First-principles data

- m-HfO2 (space group P21/c) with substitutional Gd at 6.25% and Ti at 3.12% of cation sites plus charge-compensating vacancies at 1.56% of O sites, unstressed, disorder represented by a single Hf29Gd2TiO63 quasirandom cell: r2SCAN (remark: not checked against measurements) shortest pseudocubic lattice parameter 5.145 Å, intermediate pseudocubic lattice constant 5.195 Å, maximum pseudocubic lattice parameter 5.304 Å
- P42/nmc ZrO2 containing 6.25 cation% Mo and compensating cation vacancies on 3.12% of the cation sites, unstressed, disorder represented by a single Zr29Mo2O64 quasirandom cell: HSE06 (remark: not checked against measurements; the tetragonal cell is distorted, and is tetragonal only on average) shortest pseudocubic lattice parameter 5.076 Å, intermediate pseudocubic lattice constant 5.097 Å, maximum pseudocubic lattice parameter 5.223 Å
- monoclinic (P21/c) HfO2 with Al on 12.5% of the cation sites and compensating vacancies on 3.12% of the O sites, with the dopants filling adjacent cation planes in turn, normal to the polar phase's a axis, Hf28Al4O62 supercell, zero stress: r2SCAN (remark: not checked against measurements) shortest pseudocubic lattice parameter 5.103 Å, intermediate pseudocubic lattice constant 5.120 Å, maximum pseudocubic lattice parameter 5.247 Å
- m-ZrO2 (space group P21/c) with substitutional Ga at 6.25% and Sc at 6.25% of cation sites plus charge-compensating vacancies at 3.12% of O sites, unstressed, disorder represented by a single Zr28Ga2Sc2O62 quasirandom cell: PBEsol (remark: not checked against measurements) shortest pseudocubic lattice parameter 5.139 Å, intermediate pseudocubic lattice constant 5.175 Å, maximum pseudocubic lattice parameter 5.281 Å
- polar orthorhombic (Pca21) Hf0.5Zr0.5O2 with La on 6.25% of the cation sites and compensating vacancies on 1.56% of the O sites, clamped to the polar phase's (001) plane at +1% biaxial strain, in its own lowest orientation, one quasi-random Hf15Zr15La2O63 cell: r2SCAN+rVV10 (remark: not checked against measurements) shortest pseudocubic lattice parameter 5.045 Å, intermediate pseudocubic lattice constant 5.117 Å, maximum pseudocubic lattice parameter 5.334 Å
- monoclinic (P21/c) HfO2 with Se on 6.25% of the anion sites, Hf32O60Se4 supercell, zero stress: r2SCAN+rVV10 (remark: not checked against measurements) shortest pseudocubic lattice parameter 5.233 Å, intermediate pseudocubic lattice constant 5.244 Å, maximum pseudocubic lattice parameter 5.290 Å
- Pbcn-phase HfO2:W (W on 6.25% of cation sites) with compensating cation vacancies on 3.12% of cation sites, unstressed, disorder represented by a single Hf29W2O64 quasirandom cell: r2SCAN+rVV10 (remark: not checked against measurements) shortest pseudocubic lattice parameter 4.942 Å, intermediate pseudocubic lattice constant 5.141 Å, maximum pseudocubic lattice parameter 5.599 Å
- P21/c HfO2 with 3.12% of the cations replaced by Ba, charge-balanced by O vacancies at 1.56% site concentration, lattice-matched to the polar phase's (001) plane under -2% biaxial strain, own minimum-energy orientation, cation disorder from a single Hf31BaO63 SQS: r2SCAN (remark: not checked against measurements) shortest pseudocubic lattice parameter 4.932 Å, intermediate pseudocubic lattice constant 5.164 Å, maximum pseudocubic lattice parameter 5.370 Å
- monoclinic (P21/c) ZrO2 with Si on 6.25% of the cation sites and Ce on 6.25% of the cation sites, stress-free, one quasi-random Zr28Si2Ce2O64 cell: r2SCAN+rVV10 (remark: not checked against measurements; the monoclinic phase is strongly distorted) shortest pseudocubic lattice parameter 5.143 Å, intermediate pseudocubic lattice constant 5.150 Å, maximum pseudocubic lattice parameter 5.389 Å
- Ti-doped polar orthorhombic Hf0.5Zr0.5O2 (Pca2₁) with Ti on 6.25% of cation sites, lattice-matched to the polar phase's (001) plane under -3% biaxial strain, own minimum-energy orientation, cation disorder from a single Hf15Zr15Ti2O64 SQS: PBEsol (remark: not checked against measurements) shortest pseudocubic lattice parameter 4.864 Å, intermediate pseudocubic lattice constant 5.077 Å, maximum pseudocubic lattice parameter 5.285 Å
- polar orthorhombic (Pca21) Hf0.5Zr0.5O2 with Y on 6.25% of the cation sites and compensating vacancies on 1.56% of the O sites, clamped to the polar phase's (111) plane at +1% biaxial strain, in its own lowest orientation, one quasi-random Hf15Zr15Y2O63 cell: r2SCAN+rVV10 (remark: not checked against measurements) shortest pseudocubic lattice parameter 5.077 Å, intermediate pseudocubic lattice constant 5.112 Å, maximum pseudocubic lattice parameter 5.279 Å
- Ce-doped polar orthorhombic HfO2 (Pca2₁) with Ce on 6.25% of cation sites, lattice-matched to the polar phase's (111) plane under 0% biaxial strain, own minimum-energy orientation, cation disorder from a single Hf30Ce2O64 SQS: PBEsol (remark: not checked against measurements) shortest pseudocubic lattice parameter 5.050 Å, intermediate pseudocubic lattice constant 5.074 Å, maximum pseudocubic lattice parameter 5.244 Å
- antipolar orthorhombic (Pbca) HfO2 with Sn on 37.5% of the cation sites, stress-free, one quasi-random Hf20Sn12O64 cell: r2SCAN (remark: not checked against measurements) shortest pseudocubic lattice parameter 5.005 Å, intermediate pseudocubic lattice constant 5.065 Å, maximum pseudocubic lattice parameter 5.213 Å
- Si-doped m-HfO2 (P21/c), 6.25 cat% Si, lattice-matched to the polar phase's (001) plane under +1% biaxial strain, own minimum-energy orientation, cation disorder from a single Hf30Si2O64 SQS: LDA (remark: not checked against measurements) shortest pseudocubic lattice parameter 4.998 Å, intermediate pseudocubic lattice constant 5.087 Å, maximum pseudocubic lattice parameter 5.259 Å
- orthorhombic Pca2₁ Hf0.5Zr0.5O2, lattice-matched to the polar phase's (001) plane under 0% biaxial strain, own minimum-energy orientation, cation disorder from a single Hf16Zr16O64 SQS: LDA (remark: not checked against measurements) shortest pseudocubic lattice parameter 4.997 Å, intermediate pseudocubic lattice constant 5.014 Å, maximum pseudocubic lattice parameter 5.198 Å
- t-ZrO2 (P42/nmc) with 3.12% N on the anion sites and 1.56% compensating O vacancies (per O site), Zr32O61N2 supercell in its lowest-energy orientation, clamped to the -2% biaxially strained (111) plane of the polar phase: LDA (remark: not checked against measurements) shortest pseudocubic lattice parameter 5.018 Å, intermediate pseudocubic lattice constant 5.019 Å, maximum pseudocubic lattice parameter 5.093 Å